First-principles data

deformation stacking fault I2 on the (0001) basal plane of a random hexagonal close-packed Ru0.917W0.083 alloy, unsegregated / RPBE on r2SCAN geometries (remark: the same calculation in r2SCAN missed its lab check) / stacking fault energy: 542 mJ/m²
α-cristobalite SiO2(101) with 4.9 single silanols per nm², C atom (in C6H18HfN3; bonded to 3 H and N; one of 6 alike) of the adsorbed product of the step O-H* + HfCp(NMe2)3 → O-Hf(NMe2)3* + CpH, coverage 0.61 per nm² / PBEsol ΔSCF on r2SCAN+rVV10 geometries (remark: its lab check passed, but had no case like this; the product may have lower forms) / C 1s binding energy (referenced to the vacuum level of the adsorbate-free surface, calibrated to one measured line): 290.75 eV
Mo adatom on free-standing monolayer 2H-WSe2 / HSE06 / largest stable q (signed): 1 e / most negative thermodynamically stable charge: 0.00 e
CHCHCHC* on N-precovered Rh(111), 4.0 N nm⁻², supercell area of 1.01 nm² / RPBE//rev-vdW-DF2 (remark: the same calculation in rev-vdW-DF2 missed its lab check on clean surfaces; the layer rearranges into a higher form than its reference, and a lower one may exist) / reaction energy of formation from gaseous CH4 and gaseous H2: 5.83 eV / shift in adsorption energy vs. the clean surface (positive if weaker): 0.57 eV
a-Si3N4 with 4.3 NH2/nm² and 4.3 NH/nm², reaction N-H* + MoO2Br2 → N-MoO2Br* + HBr at a full inhibitor layer of acetic acid (bound by AcOH + NH2* → C2H3O2* + NH3; 4.3 per nm²), surface cell area 1.16 nm² / optB88-vdW//r2SCAN+rVV10 (remark: not checked against measurements; its edge-sharing tetrahedra may be unusually reactive; one patch of a glass that a learned potential made; the slab has a lower form) / E_TS relative to the separated reactants: 0.49 eV / activation energy E_a referenced to the adsorbed state: 1.50 eV / E_TS(inhibited) − E_TS(uninhibited), each at its best site: 1.39 eV / ΔE, separated reactants → adsorbed products: -0.07 eV / reaction energy including product desorption, relative to the separated reactants: -0.08 eV
(110)-oriented SrTiO3/LaAlO3 perovskite superlattice, 3 and 1 cation planes in turn, stress-free, space group Pmma, pseudocubic axes a ≤ b / r2SCAN+rVV10 (remark: not checked against measurements) / unit-cell edge length a: 3.865 Å / lattice parameter b: 3.865 Å / lattice constant c: 3.873 Å / cell volume per formula unit: 57.87 Å3 / average bond angle at anions shared by neighboring octahedra: 171.6 deg
reaction H2O* + O* → 2 OH* on Ni-terminated δ-Ni2Si(100) (axes b < a < c) / RPBE//rev-vdW-DF2 / activation energy relative to the separately adsorbed reactants: 0.56 eV
amorphous InGaZnO4 with a low mass density of 5.24 g cm⁻³, O atom (bonded to 3 In and 1 Ga; 3.86 Å from the defect) at interstitial H (charge +1; as a hydroxyl; nearest metals Zn at 2.5 Å, Zn at 2.5 Å, In at 2.8 Å, In at 2.8 Å and Ga at 2.9 Å) / LAK on r2SCAN geometries (remark: such values missed their lab check; a learned potential made the glass; includes a lasting rearrangement of the glass) / ¹⁷O C_Q: 2.50 MHz
neutral Xe atom interacting with a neutral La atom in vacuum, lowest-lying state found, unrestricted orbitals / scalar-relativistic r2SCAN / excess of α over β electrons at an interatomic distance of 1.6 Å: 3 / excess of α over β electrons at an interatomic distance of 1.8 Å: 1 / excess of α over β electrons at an interatomic distance of 2 Å: 1 / excess of α over β electrons at an interatomic distance of 2.2 Å: 1 / excess of α over β electrons at an interatomic distance of 3 Å: 3 / excess of α over β electrons at an interatomic distance of 3.25 Å: 3
baddeleyite (ZrO2), substitutional Re on the Zr site, total spin moment of 0 μB in the +3 charge state and 1 μB in the +2 charge state / HISS / total mass-weighted distortion ΔQ (+3/+2): 1.75 amu^½ Å / largest atomic displacement between the +3 and +2 charge states: 0.15 Å
NH on a free-standing MoS2 monolayer, molecularly adsorbed at 0.72 per nm² / r2SCAN+rVV10 (remark: not checked against measurements) / binding energy to the surface (negative if bound): -1.78 eV
a-Ga-Zn-O (cation ratio Ga:Zn = 1:2), O atom (bonded to 4 Zn; 3.88 Å from the defect) at interstitial H (charge +1; as a hydroxyl; nearest metals Ga at 2.4 Å, Zn at 2.5 Å, Zn at 2.5 Å, Zn at 2.6 Å and Zn at 2.8 Å) / r2SCAN (remark: not checked against measurements; a learned potential made the glass; includes a lasting rearrangement of the glass; without the cell's charged background, about 0.2 eV higher per unit of positive charge; with the core hole its sign may differ) / initial-state ΔBE(O 1s) vs. the O mean in the defect-free film: -0.36 eV / initial-state contribution to the O 1s binding energy shift, referenced to the same atom with no defect present: 0.04 eV